Simulation summary

At the HSE06 level, orthorhombic Rh3Co4 [Imm2] shows a calculated electronic band gap of 0.00 eV.

At the r2SCAN level, monoclinic Li6Ac2AsP3 [Cm] shows a transverse elastic wave velocity in the polycrystal of 2.964 km s⁻¹ and a Debye temperature from elastic constants of 362.0 K.

At the SOGGA level, orthorhombic Sr2Rh4InAs3 [C222] shows a density of states N(E) averaged over approximately EF ± 0.4 eV of 0.615 states/eV per atom.

At the AM05 level, a (110)-oriented orthorhombic BaPdS2 surface [Cmcm] (17.0 Å thick layer) shows an electron affinity χ of 2.68 eV.

At the r2SCAN level, hexagonal HfTaNi6 [P-6m2] shows a density of states N(E) averaged over approximately EF ± 0.4 eV of 0.436 states/eV per atom.

At the GFN1-xTB (tight binding) level, Te_P (site 1 of 2) in rhombohedral B7N5P2 [R3m] (25% Te doping) shows a density of states N(E) averaged over approximately EF ± 0.4 eV of 0.044 states/eV per atom.

At the r2SCAN level, neutral Sn_i in tetragonal Y3Pt12Sn [P4/mmm] (relative to the pure elements, supercell of 32 atoms) (remark: doubtful) shows a defect formation energy of 2.62 eV.

At the HSE06 level, neutral v_Pd in L12 YPd3 (Pd-rich environment, 32 atoms per supercell) (remark: doubtful: it includes the strain energy of another functional's geometry) shows a defect formation energy of 1.84 eV.

At the PET-OMAD-S (machine-learned potential) level, triclinic Y3PbGeSi2 [P-1] shows a mean atomic volume of 22.3 Å3/atom.

At the HSE06 level, a (100)-oriented monoclinic Pd3InSn surface [C2/m] (14.6 Å thick layer) shows a density of states N(E) averaged over approximately EF ± 0.2 eV of 0.282 states/eV per atom.

At the SevenNet-l3i5 (machine-learned potential) level, Mo_Ti (next to 4 C and 2 N) in tetragonal HfTi3C2N2 [P4/mmm] (sublattice concentration 1/12) shows an energy of substitution of 2.32 eV.

According to PBEsol, a (110)-oriented monoclinic Co3Pt2Ni4 surface [C2/m] (9.7 Å thick layer) has a magnetization M of 1.01 μ_B/atom.